First-principles data

tetragonal MnPd₂Ga in P4/mmm, #123, neutral gallium-on-palladium antisite defect (Ga_Pd), 32-atom cell / GGA-PBEsol / mean outward shift of the defect site's first shell of neighbours: -0.003 Å / largest shift of a host atom: 0.104 Å
Mg3ZnO4 in C2/c, neutral O vacancy (next to 4 Mg and 2 Zn), 32-atom cell / r²SCAN / mean outward shift of the defect site's first shell of neighbours: -0.042 Å / largest shift of a host atom: 0.443 Å
rhombohedral Ta₃Mo₅ in R3m, #160, neutral tantalum vacancy (V_Ta) (next to 4 Mo and 4 Ta), 32-atom cell / r²SCAN / mean outward shift of the defect site's first shell of neighbours: -0.067 Å / largest shift of a host atom: 0.135 Å
orthorhombic La₂RhPtZn₄ in Amm2, #38, neutral lanthanum vacancy (V_La) (13-fold site), 32-atom cell / r²SCAN / mean outward shift of the defect site's first shell of neighbours: -0.113 Å / largest shift of a host atom: 0.350 Å
cubic LiMgPtSb in F4̄3m, #216, neutral platinum-on-antimony antisite defect (Pt_Sb), 32-atom cell / r²SCAN / mean outward shift of the defect site's first shell of neighbours: -0.024 Å / largest shift of a host atom: 0.167 Å
LaScZn4 in F-43m, neutral Zn vacancy, 24-atom cell / r²SCAN / mean outward shift of the defect site's first shell of neighbours: 0.023 Å / largest shift of a host atom: 0.077 Å
Ag2Cu3Al8 in Cmmm, neutral Ag-on-Cu antisite (14-fold site), 26-atom cell / r²SCAN / mean outward shift of the defect site's first shell of neighbours: 0.037 Å / largest shift of a host atom: 0.066 Å
trigonal ordered Sn₀.₂₅Ge₀.₇₅ in P3m1, #156, neutral tin-on-germanium antisite defect (Sn_Ge) (site 2 of 6), 32-atom cell / r²SCAN / mean outward shift of the defect site's first shell of neighbours: 0.111 Å / largest shift of a host atom: 0.134 Å
triclinic WSe₆ICl₆ in P1̄, #2, neutral chlorine-on-selenium antisite defect (Cl_Se) (site 3 of 3), 28-atom cell / r2SCAN+D3(BJ) / mean outward shift of the defect site's first shell of neighbours: 0.343 Å / largest shift of a host atom: 0.568 Å
rhombohedral InGa₆As₇ in R3, #146, neutral gallium vacancy (V_Ga) (site 2 of 2), 28-atom cell / r²SCAN / mean outward shift of the defect site's first shell of neighbours: -0.202 Å / largest shift of a host atom: 0.285 Å
monoclinic BaPt₄Pd₈ in C2/m, #12, neutral palladium-on-platinum antisite defect (Pd_Pt), 26-atom cell / r²SCAN / mean outward shift of the defect site's first shell of neighbours: 0.006 Å / largest shift of a host atom: 0.024 Å
monoclinic CdZn₅S₅Se in Cm, #8, neutral zinc vacancy (V_Zn) (site 1 of 5), 36-atom cell / r²SCAN / mean outward shift of the defect site's first shell of neighbours: -0.052 Å / largest shift of a host atom: 0.312 Å